Computed values

Compound & Space group & Method & Remark & Result \\
\hline
CrMnAsF & R-3m, No. 166 & r2SCAN+rVV10 & - & largest atom-resolved magnetic moment 4.01 μ_B; volume magnetization μ0M 0.00 T; absolute spin polarisation at the Fermi level 0.00 %; energy gain of the FM state over the most stable alternative spin configuration -116 meV per magnetic atom \\
MoMnSb2 & Pmc21, No. 26 & r2SCAN+rVV10 & - & largest atom-resolved magnetic moment 3.64 μ_B; volume magnetization μ0M 0.45 T; absolute spin polarisation at the Fermi level 17 %; energy gain of the FM state over the most stable alternative spin configuration 44 meV per magnetic atom \\
Fe7Pd4Ga & P-3m1, No. 164 & DFT (r2SCAN) & - & largest atom-resolved magnetic moment 3.21 μ_B; volume magnetization μ0M 0.00 T; absolute spin polarisation at the Fermi level 0.00 %; energy gain of the FM state over the most stable alternative spin configuration -5 meV per magnetic atom \\
Li3Mn4N4 & I-42m & DFT (r2SCAN) & - & largest atom-resolved magnetic moment 3.75 μ_B; volume magnetization μ0M 0.10 T; absolute spin polarisation at the Fermi level 83 %; energy gain of the FM state over the most stable alternative spin configuration -329 meV per magnetic atom \\
NdTiTe3 & Cmcm, No. 63 & HSE06+D3 & 4f moments left out; the magnetic order is undecided & largest atom-resolved magnetic moment 0.86 μ_B; volume magnetization μ0M 0.00 T \\
Cu2TiO5 & Cmcm, No. 63 & r2SCAN+U & - & largest atom-resolved magnetic moment 0.93 μ_B; volume magnetization μ0M 0.00 T; energy gain of the FM state over the most stable alternative spin configuration -80 meV per magnetic atom \\
MgCoGe & Pnma, No. 62 & DFT (r2SCAN) & - & largest atom-resolved magnetic moment 0.83 μ_B; volume magnetization μ0M 0.00 T; absolute spin polarisation at the Fermi level 0.00 %; energy gain of the FM state over the most stable alternative spin configuration -18.3 meV per magnetic atom \\
YNi2C2 & Cm, No. 8 & DFT (r2SCAN) & the magnetic order is undecided & largest atom-resolved magnetic moment 0.56 μ_B; volume magnetization μ0M 0.05 T; absolute spin polarisation at the Fermi level 22 %; energy gain of the FM state over the most stable alternative spin configuration 0.0 meV per magnetic atom \\
CrNbO5 & P-1, No. 2 & r2SCAN+U+rVV10 & the magnetic order is undecided & largest atom-resolved magnetic moment 1.93 μ_B; volume magnetization μ0M 0.13 T; energy gain of the FM state over the most stable alternative spin configuration 0.0 meV per magnetic atom \\
GdIn2O4 & P21/m, No. 11 & DFT (r2SCAN) & the magnetic order is undecided & largest atom-resolved magnetic moment 6.87 μ_B; volume magnetization μ0M 0.16 T; absolute spin polarisation at the Fermi level 2 %; energy gain of the FM state over the most stable alternative spin configuration -2 meV per magnetic atom \\
ScVO(PO4) & C2/c, No. 15 & r2SCAN+U & - & largest atom-resolved magnetic moment 2.19 μ_B; volume magnetization μ0M 0.00 T; energy gain of the FM state over the most stable alternative spin configuration -38 meV per magnetic atom \\
Fe9In3O16 & P1, No. 1 & r2SCAN+U & - & largest atom-resolved magnetic moment 4.01 μ_B; volume magnetization μ0M 0.00 T; energy gain of the FM state over the most stable alternative spin configuration -62.3 meV per magnetic atom \\
Cu2GeSiO6 & Pmma & r2SCAN+U & - & largest atom-resolved magnetic moment 0.73 μ_B; volume magnetization μ0M 0.00 T; energy gain of the FM state over the most stable alternative spin configuration -13 meV per magnetic atom \\
V12Fe5B2 & Cmmm, No. 65 & DFT (r2SCAN) & - & largest atom-resolved magnetic moment 2.62 μ_B; volume magnetization μ0M 0.08 T; absolute spin polarisation at the Fermi level 0.00 % \\
Sr2Tc3O8 & Cmmm & hybrid DFT (HSE06) & - & largest atom-resolved magnetic moment 1.55 μ_B; volume magnetization μ0M 0.00 T \\
Cr2SiOSe4 & P-1, No. 2 & r2SCAN+rVV10 & the magnetic order is undecided & largest atom-resolved magnetic moment 3.32 μ_B; volume magnetization μ0M 0.43 T; absolute spin polarisation at the Fermi level 93 %; energy gain of the FM state over the most stable alternative spin configuration 0.0 meV per magnetic atom \\